Simulation summary

We ran r²SCAN+rVV10//rev-vdW-DF2 on the surface step MoCl₅* + Al* → MoCl₄* + AlCl* on the (111) face of molybdenum (remark: this method puts whole depositions too far uphill) and found that its reaction energy (each species adsorbed separately) is -0.23 eV.